Computed values

H interstitial in amorphous In-Ga-Zn-O (In:Ga:Zn = 1:3:2), number of atoms: 168, sample index: 8, Fermi level: CBM, reference: ½H2 by HISS (remark: a learned potential made the glass; the activation energy is too high, to judge by measurements) -> E_f + E_m (lowest formation energy, long-range migration barrier), q = +1 1.06 eV
hydrogen interstitial in melt-quenched amorphous InGaZnO4 (270 K/ps), number of atoms: 168, sample index: 6, Fermi level: CBM, reference: ½H2 by DFT (r2SCAN) (remark: a learned potential made the glass; the activation energy is too high, to judge by measurements) -> E_f + E_m (lowest formation energy, long-range migration barrier), q = +1 0.00 eV
H interstitial in amorphous In-Ga-Zn-O (In:Ga:Zn = 3:2:1), number of atoms: 174, sample index: 1, Fermi level: CBM, reference: ½H2 by DD-PBE0 (remark: a learned potential made the glass; the activation energy is too high, to judge by measurements) -> E_f + E_m (lowest formation energy, long-range migration barrier), q = +1 0.50 eV
H interstitial in amorphous In-Ga-Zn-O (In:Ga:Zn = 1:1:4), number of atoms: 156, sample index: 1, Fermi level: CBM, reference: ½H2 by HSE06 (relaxed in HSE06) (remark: a learned potential made the glass; the activation energy is too high, to judge by measurements) -> E_f + E_m (lowest formation energy, long-range migration barrier), q = +1 0.32 eV
an O vacancy in amorphous In-Zn oxide (In:Zn = 1:1), 162-atom sample no. 6, Fermi level at the conduction band minimum, against ½O2 by HSE06 (relaxed in HSE06) (remark: a learned potential made the glass; not checked against measurements) -> E_f + E_m (lowest formation energy, long-range migration barrier), q = +2 3.20 eV
interstitial H in non-crystalline Ga2O3, number of atoms: 180, sample index: 1, Fermi level: CBM, reference: ½H2 by HSE06 (relaxed in HSE06) (remark: a learned potential made the glass; the activation energy is too high, to judge by measurements) -> E_f + E_m (lowest formation energy, long-range migration barrier), q = +1 1.29 eV
an O vacancy in amorphous In-Ga-Zn oxide (In:Ga:Zn = 1:3:6), 154-atom sample no. 3, Fermi level at the conduction band minimum, against ½O2 by HSE06 (relaxed in HSE06) (remark: a learned potential made the glass; not checked against measurements) -> E_f + E_m (lowest formation energy, long-range migration barrier), q = +2 4.56 eV
V_O in a-In-Zn-O (In:Zn = 1:5), averaged over samples, E_F at the CBM, relative to ½O2 by DFT (r2SCAN) (remark: a learned potential made the glass; not checked against measurements) -> E_f + E_m (lowest formation energy, long-range migration barrier), q = +2 2.86 eV
H interstitial in amorphous In-Ga-Zn-O (In:Ga:Zn = 1:4:1), number of atoms: 174, sample index: 2, Fermi level: CBM, reference: ½H2 by DD-PBE0 (remark: a learned potential made the glass; the activation energy is too high, to judge by measurements) -> E_f + E_m (lowest formation energy, long-range migration barrier), q = +1 1.38 eV
interstitial H in amorphous In-Ga-Zn oxide (In:Ga:Zn = 5:1:6), 162-atom sample no. 4, Fermi level at the conduction band minimum, against ½H2 by HSE06 (relaxed in HSE06) (remark: a learned potential made the glass; the activation energy is too high, to judge by measurements) -> E_f + E_m (lowest formation energy, long-range migration barrier), q = +1 0.11 eV
H interstitial in amorphous In-Ga-Zn-O (In:Ga:Zn = 2:1:3), number of atoms: 162, sample index: 2, Fermi level: CBM, reference: ½H2 by DFT (r2SCAN) (remark: a learned potential made the glass; the activation energy is too high, to judge by measurements) -> E_f + E_m (lowest formation energy, long-range migration barrier), q = +1 -0.23 eV
interstitial H in amorphous In-Ga-O with an In/Ga atomic ratio of 1/2, number of atoms: 180, sample index: 2, Fermi level: CBM, reference: ½H2 by HISS (remark: a learned potential made the glass; the activation energy is too high, to judge by measurements) -> E_f + E_m (lowest formation energy, long-range migration barrier), q = +1 0.89 eV